Calculated properties

| Crystal | Symmetry | Case | Functional | Remark | Result |
|---|---|---|---|---|---|
| scandium trialuminide (Al<sub>3</sub>Sc) | #221 | 0.2 at.% Sc-rich | PBEsol + transition-state theory with r2SCAN vibrations | the same calculation in r2SCAN missed its lab check on diffusion in compounds; a lower path may exist | local Arrhenius slope −k<sub>B</sub> ∂ln D/∂(1/T) at 300 °C for net-transport, non-tracer D of whole formula units 1.90 eV; log10[D<sub>f</sub>.u. (cm² s⁻¹)] for net mass transport of complete formula units, not tracer diffusion, at 100 °C -29.5; log10[D<sub>f</sub>.u. (cm² s⁻¹)] for net mass transport of complete formula units, not tracer diffusion, at 300 °C -20.5; log10[D<sub>f</sub>.u. (cm² s⁻¹)] for net mass transport of complete formula units, not tracer diffusion, at 400 °C -18.1 |
| polar Pca2₁ HfO<sub>2</sub> with cation-site Al and anion-site F fractions of 6.25% and 3.12% respectively | - | zero pressure, one Hf<sub>30</sub>Al<sub>2</sub>O<sub>62</sub>F<sub>2</sub> SQS | DFT-HSE06 | not checked against measurements | cell length a 5.259 Å; unit-cell edge b 5.014 Å; c-axis lattice constant 5.052 Å |
| amorphous InGaZnO<sub>4</sub> quenched at 270 K/ps | - | O vacancy (charge +1; the missing O was bonded to 2 In, 1 Ga and 1 Zn; nearest metals Ga at 1.9 Å, Zn at 2.0 Å, In at 2.2 Å, In at 2.3 Å and Ga at 3.7 Å) | LAK on r2SCAN geometries | not checked against measurements; a learned potential made the glass; it may ionize in a larger cell; this form is never the stable one in HSE06 | In, Ga and H hyperfine-induced ESR width (SD of the full spectrum about its centre) 164.3 mT; rms EPR linewidth ΔB<sub>rms</sub> (whole pattern, In, Ga and H hyperfine structure, top-contributing nucleus left out) 84.4 mT; spin delocalization (participation ratio, fraction of the ~170-atom cell) 0.157 |
| S_Pt defect 4.0 Å beneath the Si-terminated (011) surface of PtSi | - | indices refer to a cell with b < a < c | rev-vdW-DF2 | this method missed its lab check on pure metals | E<sub>sub</sub> (S from H<sub>2</sub>S(g) − H<sub>2</sub>(g), Pt to Pt(s)) 2.76 eV |
| Ni(CH2CHCH2) adsorbed on Ni/Si-terminated NiSi(010) (axes b < a < c) | - | - | rev-vdW-DF2 | - | Bader charge on the adsorbate (net) -0.78 e; adsorption-induced work function change at a coverage of one adsorbate per 1.16 nm² -0.49 eV; highest harmonic vibrational frequency of the adsorbate 3115 cm⁻¹ |
| (0001) surface of β-Si<sub>3</sub>N<sub>4</sub> covered by 6.0 NH<sub>2</sub> and 6.0 NH per nm² | - | reaction N-H* + SiMe3(OMe) → N-SiMe3* + MeOH (first ligand exchange), in-plane supercell area 1.50 nm² | ωB97M-V//r2SCAN+rVV10 | not checked against measurements | pre-reaction adsorption energy, negative when bound -0.51 eV; reaction energy from separated reactants to separated products 0.15 eV; energy of reaction from isolated reactants to adsorbed products, before any product desorbs -0.10 eV; E<sub>des</sub> of the gaseous product 0.25 eV |
| one Mg atom filling a monovacancy 2.5 Å beneath the Cu(110) surface | - | - | rev-vdW-DF2 | this method missed its lab check on pure metals | ΔE<sub>sub</sub> (Mg from Mg(s), Cu to Cu(s)) -0.18 eV; seg. energy (ref. like site at depth 3.7 Å, negative favors this site) -0.09 eV |
| amorphous In-Ga-O with In:Ga = 1:5 | - | O atom (bonded to 3 Ga; 2.85 Å from the defect) at an O vacancy holding one H (charge +1; as H on metal; the missing O was bonded to 3 Ga; nearest metals Ga at 1.9 Å, Ga at 2.1 Å, Ga at 2.3 Å, In at 3.0 Å and Ga at 3.4 Å) | LAK on r2SCAN geometries | such values missed their lab check; a learned potential made the glass | ¹⁷O quadrupole coupling constant (C_Q) 4.56 MHz |
| the gas-phase dissociative ionization e⁻ + Zn(allyl)Me → Zn(allyl)⁺ + CH3 + 2 e⁻ | - | - | CCSD(T)//ωB97X-D3(BJ) | not checked against measurements | thermochemical threshold at 0 K 10.08 eV |
| zb-GaN:Sr,Zr with Sr on 16.7% and Zr on 16.7% of cation sites | - | zero pressure, one Ga<sub>32</sub>Sr<sub>8</sub>Zr<sub>8</sub>N<sub>48</sub> SQS | r2SCAN+rVV10 | not checked against measurements | cell length a 4.736 Å |
| amorphous In-Ga oxide (In:Ga = 1:1) | - | O atom (bonded to 1 In and 2 Ga; to 2 In and 2 Ga without the defect; 2.91 Å from the defect) at an O vacancy holding two H (charge 0; as two H on metals; the missing O was bonded to 2 In and 1 Ga; nearest metals Ga at 1.9 Å, In at 2.1 Å, In at 2.2 Å, Ga at 3.6 Å and In at 3.7 Å) | HSE06 on r2SCAN geometries | such values missed their lab check; a learned potential made the glass | ¹⁷O quadrupole coupling constant (C_Q) 4.55 MHz |
| two-atom system of uncharged P and Sn in free space | - | different orbitals for different spins, lowest state found | scalar-relativistic r2SCAN | - | 2M_S at R = 2 Å 1; 2M_S at R = 2.2 Å 1 |
| Ru(cyclo[CCHCHCHCHCH])(chd) adsorbed on Al-terminated RuAl(100) | - | chd: 1,3-cyclohexadiene | r2SCAN+rVV10//rev-vdW-DF2 | the same calculation in rev-vdW-DF2 missed its lab check | formation energy relative to Ru(s), CH<sub>4</sub>(g) and H<sub>2</sub>(g) 13.03 eV |
| Si(100)-(2×1), with one Cl on each dimer atom | - | etch step (*Si)2(*SiCl)Si• + HBr(g) → (*Si)2(*SiCl)SiBr + H(g) (the dangling bond taking Br from HBr), 1.18 nm² cell | transition-state theory on rev-vdW-DF2//r2SCAN+rVV10 | r2SCAN+rVV10 missed its lab check on barriers; semilocal DFT tends to lower or remove radicals' barriers | log10 of the rate of passing over the activation barrier in s⁻¹ per available site, gas reactant at 1 Torr, 25 °C -1.2; log10 of the rate of passing over the activation barrier in s⁻¹ per available site, gas reactant at 1 Torr, 250 °C 1.1; log10 of the rate of passing over the activation barrier in s⁻¹ per available site, gas reactant at 1 Torr, 600 °C 2.4; log10 of the unimolecular rate constant in s⁻¹ at 25 °C, adsorbed state to transition state 4.1; log10 of the unimolecular rate constant in s⁻¹ at 250 °C, adsorbed state to transition state 8.0; log10 of the unimolecular rate constant in s⁻¹ at 600 °C, adsorbed state to transition state 10.1 |
| pristine (110) surface of NiAl | - | bis(cyclopentadienyl)ruthenium adsorbed, in-plane cell area 0.92 nm² | r2SCAN+rVV10 | - | adsorption-induced dipole moment per cell, positive if its positive end points away from the surface 0.28 e Å; Δφ on adsorption -0.56 eV; zero-point energy (ZPE) contribution to the adsorption energy 0.00 eV; adsorption entropy ΔS<sub>ads</sub> at 250 °C and 1 bar, harmonic approximation -154 J/(mol K) |
| indium(III) arsenide (InAs) | - | substitutional I on the As site | HSE06 + a hydrogenic model with r2SCAN's band mass | spin-orbit coupling matters here, and is left out; this method missed its lab check | (2+/+) charge transition level above the VBM 0.42 eV; (2+/+) charge transition level below the CBM 0.01 eV; (+/0) charge transition level above the VBM 0.43 eV; (+/0) charge transition level below the CBM 0.00 eV |
| an isolated pair of neutral Ni and Ga atoms | - | lowest electronic state found, spin-unrestricted | scalar-relativistic r2SCAN | spin-contaminated, so the true ground state's may differ | 2M_S at R = 1.1 Å 1 |
| one added water molecule (whole or as two hydroxyls) in amorphous In-Zn oxide (In:Zn = 5:1) | - | at a site beside a void where it rests at charge 0 as two hydroxyls, with O bonded to In at 2.12 Å, In at 2.12 Å, In at 2.19 Å, and O bonded to Zn at 2.13 Å, Zn at 2.15 Å, In at 2.16 Å | HSE06 (relaxed in HSE06) | a learned potential made the glass; not checked against measurements, and a related check on crystals missed; one site in one model | energy difference ΔE (two hydroxyls minus intact molecule) -0.50 eV |
| gas-phase dissociative ionization e⁻ + GeMeF3 → GeF3 + CH3⁺ + 2 e⁻ | - | - | r2SCAN-D4//ωB97X-D3(BJ) | not checked against measurements | thermochemical threshold at 0 K 13.55 eV |
| lone niobium (Nb) atom on free-standing monolayer hexagonal BN with a single B vacancy whose 3 surrounding atoms are O-substituted | - | - | rev-vdW-DF2 on r2SCAN+rVV10 geometries | not checked against measurements; a trap on the path costs more to leave; assumes that the spin changes freely | barrier to cross the sheet from its landing position 0.76 eV |
| single CO-for-Se substitution in freestanding 1L InSe | - | - | rev-vdW-DF2 | the same atoms are lower as another defect; not checked against measurements | formation energy when neutral (from graphite, O2 gas and solid Se) 1.51 eV |
| two-atom system of uncharged P and Ta in free space | - | lowest electronic state found, head-on collision, vs. center-of-mass energy | scalar-relativistic r2SCAN | not checked against measurements | r<sub>min</sub> at 1000 eV 0.569 Å; r<sub>min</sub> at 3000 eV 0.4002 Å |
| Si<sub>4</sub>O<sub>5</sub>N<sub>2</sub>/Si(001) | - | Si atom (bonded to 4 Si at 2.36 to 2.47 Å; 1.9 Å from the defect's centre; 5.9 Å into the Si from the interface) at a Si vacancy (charge -1; spin moment 1 μB; 5.1 Å into the Si from the interface) in a stack | r2SCAN ΔSCF on HSE06 geometries | atoms' shifts narrowly missed their lab check; one small model of the interface; the mean of any spin-split line; atoms move off their sites; the defect has rebonded away from its first site; the frozen core made Si's shifts 12% too large in test molecules | ΔBE (Si 2p, same atom, with defect minus without) -0.19 eV |
| magnesia (MgO) | - | vacant Mg site, charge -1, spin 1/2, about C4v symmetry, nucleus: Mg with 6 O at 2.02 to 2.15 Å, 2.15 Å from the atom with the most spin, mean of 4 alike | PBEsol on HSE06 geometries | HSE06, which gave the structure, may spread the hole too far; the isotropic part lacks core polarization | isotropic hyperfine constant a(²⁵Mg) 1.79 MHz; axial component b of the ²⁵Mg hyperfine tensor (A<sub>∥</sub> = A<sub>iso</sub> + 2b) -0.11 MHz |
| gas-phase dissociation SiMe(OEt)3 → SiMe(OEt)2 + OEt | - | - | ωB97M-V//ωB97X-D3(BJ) | not checked against measurements; a structure keeps a stray imaginary mode | 0 K bond dissociation energy 5.27 eV |
| two-atom system of uncharged Si and Cd in free space | - | lowest electronic state found, positive when Cd carries the partial positive charge | scalar-relativistic r2SCAN | - | net electric dipole at a pair distance of 0.2 Å -0.50 D; net electric dipole at a pair distance of 0.25 Å -1.56 D; net electric dipole at a pair distance of 0.3 Å -1.06 D; net electric dipole at a pair distance of 0.35 Å -0.90 D; net electric dipole at a pair distance of 0.4 Å -0.87 D; net electric dipole at a pair distance of 0.45 Å -0.32 D |
| amorphous SiO<sub>2</sub> (OH/Si = 1/6, modeled as Si<sub>36</sub>O<sub>75</sub>H<sub>6</sub>) | - | one He atom, at the bottleneck of one simulation cell, within a ring of 7 Si and 7 O, centered 2.19 Å from the nearest atom of the unperturbed glass, shortest contact He···O 2.42 Å | transition-state theory on r2SCAN+rVV10 | not checked against measurements; the glass is a bond-switching model; uncertain by an order of magnitude or more; a real film may be far more permeable | common logarithm of that cell's permeation coefficient in mol/(m s Pa) for a dilute gas at 25 °C -16.1; common logarithm of that cell's permeation coefficient in mol/(m s Pa) for a dilute gas at 200 °C -15.0; common logarithm of that cell's permeation coefficient in mol/(m s Pa) for a dilute gas at 400 °C -14.3 |
| fluorine-modified amorphous HfO<sub>2</sub> in which 3.3 out of 6.7 OH per nm² have been substituted by F | - | removal of one surface atom as HfF4(g), 1.20 nm² slab cell | r2SCAN+rVV10 | not checked against measurements; a rebuilt layer, which a real surface needn't reach; an upper bound; one patch of a glass that a learned potential made | ΔE<sub>removal</sub> at the most favorable site found, with any ligands drawn from the surface 5.34 eV |
| RhF<sub>6</sub>(g) + 3 CH<sub>3</sub>CH<sub>2</sub>OH(g) → Rh(s) + 3 CH<sub>3</sub>CHO(g) + 6 HF(g) | - | - | optB88-vdW//rev-vdW-DF2 | this method missed its lab check, putting depositions too far uphill | ΔE<sub>rxn</sub> (electronic) -4.42 eV; Gibbs free energy of reaction at 200 °C and 1 bar partial pressure of each gas -8.35 eV; Gibbs free energy of reaction at 300 °C and 1 bar partial pressure of each gas -9.08 eV; Gibbs free energy of reaction at 400 °C and 1 bar partial pressure of each gas -9.81 eV |
| first saddle point along the Si–O bond-breaking path for Si(OH)<sub>3</sub>-OSiH<sub>3</sub> (SiO<sub>2</sub> cluster model) + F⁻ in water | - | 4 further explicit waters, etchant at 1 mol/L, associative path; at this point: Si-F forms | ωB97M-V/SMD//B3LYP-D4 | - | WBI(Si–O_leaving) 0.64; IAO charge on the central Si atom 1.90 e; leaving-oxygen IAO charge -1.03 e; Wiberg bond index (WBI) for the incipient Si–F bond 0.23 |
| methylated amorphous SiO2 (a model of SiOCH), with 2.8 Si-CH3 and 1.4 OH per nm² | - | inhibitor layer of aniline (bound by aniline → C6H6N* + H*, opening a bond of the surface), 1.45 nm² cell | r2SCAN+rVV10 | this method missed its lab check on layers' densities and losses; one patch of a glass that a learned potential made; sensitive to the site; the slab may have a lower form; this layer may not form | saturation coverage θ<sub>sat</sub> (filled until no sites remain or further molecules gain over 0.8 eV less than the first) 4.1 molecules per nm² |
| the reaction Al(CH3CH(CH2)CH3)(Me-amd)* → Al(Me-amd)* + CH3CH(CH2)CH3* on Al/Ir-terminated IrAl(110) | - | Me-amd: N,N'-dimethylacetamidinate | optB88-vdW//rev-vdW-DF2 | this method puts whole depositions too far uphill | ΔE<sub>rxn</sub> (species adsorbed separately) 0.03 eV |